DFT-PBE gives Ta2O5 [Cmmm] (+4.5% biaxial strain in the (001) plane, other dimensions held) an avg. NN distance r_NN of 1.995 angstrom, a shortest O–neighbor distance in the first coordination shell of 1.946 angstrom and a first-shell O bond distance (max.) of 2.347 angstrom.

DFT-PBEsol gives a freestanding sheet of PtS₂ (+4% biaxial strain in its plane) an avg. NN distance r_NN of 2.409 angstrom, a thickness t measured between outermost atomic centres of 2.280 angstrom, a shortest Pt–neighbor distance in the first coordination shell of 2.409 angstrom and a first-shell Pt bond distance (max.) of 2.409 angstrom.

DFT-PBEsol gives CaSrPb₂O₆ [P4/mmm, #123] (on the lattice of CaSrHf2O6) an avg. NN distance r_NN of 2.206 angstrom and an avg. NN distance at the Pb site (6 neighbors) of 2.040 angstrom.

rev-vdW-DF2 predicts that ordered Sn₂.₅Ge₀.₅C₂ [R3m, #160] (+1.5% biaxial strain in the (0001) plane, other dimensions held) has an avg. NN distance r_NN of 2.259 angstrom, a shortest Ge–neighbor distance in the first coordination shell of 2.552 angstrom and a first-shell Ge bond distance (max.) of 2.702 angstrom.

DFT-r2SCAN gives rutile HfO2 [P42/mnm] (remark: doubtful: two programs disagree under PBEsol) an avg. NN distance r_NN of 2.078 angstrom, a cell parameter a of 4.816 angstrom and an avg. NN distance at the Hf site (6 neighbors) of 2.080 angstrom.

DFT-r2SCAN predicts that K2NiF4-type Sr₂MnO₄ (+2% uniaxial strain along [110], other dimensions held) has an avg. NN distance r_NN of 2.094 angstrom, a shortest O–neighbor distance in the first coordination shell of 1.913 angstrom and a first-shell O bond distance (max.) of 1.938 angstrom.

DFT-PBEsol gives La₂TiScO₆ [P4/mmm, #123] (on the lattice of La2TiFeO6) an avg. NN distance r_NN of 2.069 angstrom and an avg. NN distance at the Sc site (6 neighbors) of 1.942 angstrom.

DFT-PBEsol predicts that GeSi₂N₄ [P2₁/m, #11] (+1% biaxial strain in the (010) plane, other dimensions held) has an avg. NN distance r_NN of 1.760 angstrom, a shortest Si–neighbor distance in the first coordination shell of 1.745 angstrom and a first-shell Si bond distance (max.) of 1.761 angstrom.

DFT-PBE gives BiScO₃ [P3m1, #156] (on the lattice of LuScO3) an avg. NN distance r_NN of 2.153 angstrom and an avg. NN distance at the Bi site (7 neighbors) of 2.369 angstrom.

DFT-PBE gives Cs2PbO3 [Cmc21] (+2% uniaxial strain along [001], other dimensions held) an avg. NN distance r_NN of 2.446 angstrom, a shortest O–neighbor distance in the first coordination shell of 2.063 angstrom and a first-shell O bond distance (max.) of 2.239 angstrom.

DFT-PBEsol predicts that In₂Ga₂AlAs₅ [Cm, #8] (on the lattice of In2Ga2AlP5) has an avg. NN distance r_NN of 2.397 angstrom and an avg. NN distance at the As site (4 neighbors) of 2.437 angstrom.

DFT-PBE gives a freestanding sheet of ReTe₂ (on the lattice of WTe2) an avg. NN distance r_NN of 2.699 angstrom, a thickness t measured between outermost atomic centres of 3.502 angstrom and an avg. NN distance at the Re site (6 neighbors) of 2.699 angstrom.

DFT-PBEsol gives cubic AlN [F4̄3m, #216] (+2.25% biaxial strain in the (111) plane, other dimensions held) an avg. NN distance r_NN of 1.910 angstrom, a shortest N–neighbor distance in the first coordination shell of 1.910 angstrom and a first-shell N bond distance (max.) of 1.929 angstrom.

DFT-PBEsol gives Li₂GaAlO₄ [Pc, #7] (+3% biaxial strain in the (001) plane, other dimensions held) an avg. NN distance r_NN of 1.866 angstrom, a shortest O–neighbor distance in the first coordination shell of 1.784 angstrom and a first-shell O bond distance (max.) of 2.112 angstrom.

DFT-PBEsol gives ZrRuN₂ [R3̄m, #166] (+1.2% shear strain between [0001] and [1-100]) an avg. NN distance r_NN of 2.163 angstrom, a shortest Ru–neighbor distance in the first coordination shell of 2.139 angstrom and a first-shell Ru bond distance (max.) of 2.154 angstrom.

DFT-r2SCAN predicts that VFeSb [F-43m] (on the lattice of NbFeSb) (remark: doubtful) has an avg. NN distance r_NN of 2.565 angstrom and an avg. NN distance at the V site (4 neighbors) of 2.565 angstrom.

DFT-PBE gives Ba₂ScNbO₆ [P4/mmm, #123] (on the lattice of Ba2YNbO6) an avg. NN distance r_NN of 2.239 angstrom and an avg. NN distance at the Sc site (6 neighbors) of 2.193 angstrom.

DFT-PBE predicts that GaAl₂NP₂ [Imm2, #44] (on the lattice of GaAl2NAs2) has an avg. NN distance r_NN of 2.138 angstrom and an avg. NN distance at the P site (4 neighbors) of 2.427 angstrom.

DFT-PBEsol gives CuAu-ordered GaP₀.₅As₀.₅ [P4̄m2, #115] (on the lattice of Al2PAs) an avg. NN distance r_NN of 2.400 angstrom and an avg. NN distance at the Ga site (4 neighbors) of 2.414 angstrom.

DFT-PBEsol gives a freestanding sheet of GaTe (+2% uniaxial strain in its plane, at right angles to a shortest lattice vector) an avg. NN distance r_NN of 2.553 angstrom, a thickness t measured between outermost atomic centres of 4.960 angstrom, a shortest Te–neighbor distance in the first coordination shell of 2.669 angstrom, a first-shell Te bond distance (max.) of 2.682 angstrom and a transverse in-plane strain ε_trans of -0.397 %.

DFT-PBEsol predicts that K₃CoF₆ [Fm3̄m, #225] (+4.5% biaxial strain in the (001) plane, other dimensions held) has an avg. NN distance r_NN of 2.231 angstrom, a shortest Co–neighbor distance in the first coordination shell of 1.884 angstrom and a first-shell Co bond distance (max.) of 1.960 angstrom.

DFT-PBEsol predicts that a sheet of CoBr2 has an avg. NN distance r_NN of 2.527 angstrom, a thickness t measured between outermost atomic centres of 2.852 angstrom, a cell parameter a of 3.613 angstrom and an avg. NN distance at the Co site (6 neighbors) of 2.527 angstrom.

DFT-r2SCAN predicts that cubic Laves phase HfMo₂ (+1% uniaxial strain along [110], other dimensions held) has an avg. NN distance r_NN of 2.823 angstrom, a shortest Hf–neighbor distance in the first coordination shell of 3.127 angstrom and a first-shell Hf bond distance (max.) of 3.288 angstrom.

DFT-PBE predicts that Nb2Ru3Ag [R-3m] (on the lattice of Nb2Co3Ag) has an avg. NN distance r_NN of 2.585 angstrom and an avg. NN distance at the Ru site (12 neighbors) of 2.690 angstrom.

DFT-r2SCAN gives CrTi2VC4 [C2/m] (+1.6% biaxial strain in the (100) plane, other dimensions held) an avg. NN distance r_NN of 2.111 angstrom, a shortest Ti–neighbor distance in the first coordination shell of 2.156 angstrom and a first-shell Ti bond distance (max.) of 2.161 angstrom.

DFT-r2SCAN gives Sn2Si3Ge5 [Imm2] (+3% uniaxial strain along [010], other dimensions held) an avg. NN distance r_NN of 2.477 angstrom, a shortest Si–neighbor distance in the first coordination shell of 2.439 angstrom and a first-shell Si bond distance (max.) of 2.456 angstrom.

DFT-PBE gives Te₂SeO₉ [P3̄m1, #164] (on the lattice of Te2MoO9) an avg. NN distance r_NN of 1.878 angstrom and an avg. NN distance at the Se site (6 neighbors) of 1.844 angstrom.

DFT-PBE gives MgZn3O4 [P-43m] (+3% uniaxial strain along [001], other dimensions held) an avg. NN distance r_NN of 2.013 angstrom, a shortest Zn–neighbor distance in the first coordination shell of 2.026 angstrom and a first-shell Zn bond distance (max.) of 2.027 angstrom.

DFT-PBEsol gives BaMnSb₂ [I4/mmm, #139] (+2.4% biaxial strain in the (100) plane, other dimensions held) an avg. NN distance r_NN of 3.024 angstrom, a shortest Mn–neighbor distance in the first coordination shell of 2.702 angstrom and a first-shell Mn bond distance (max.) of 2.717 angstrom.

DFT-PBE predicts that a freestanding sheet of WSeS (+0.75% uniaxial strain along a shortest lattice vector) has an avg. NN distance r_NN of 2.461 angstrom, a thickness t measured between outermost atomic centres of 3.460 angstrom, a shortest W–neighbor distance in the first coordination shell of 2.412 angstrom, a first-shell W bond distance (max.) of 2.564 angstrom and a transverse in-plane strain ε_trans of -0.150 %.

DFT-PBEsol gives CuZrWO6 [P42nm] (+2% biaxial strain in the (110) plane, other dimensions held) an avg. NN distance r_NN of 1.963 angstrom, a shortest O–neighbor distance in the first coordination shell of 1.898 angstrom and a first-shell O bond distance (max.) of 2.171 angstrom.

DFT-PBEsol predicts that Hg₃S₂Se [P3m1, #156] (remark: doubtful) has an avg. NN distance r_NN of 2.564 angstrom and a cell length c of 10.37 angstrom.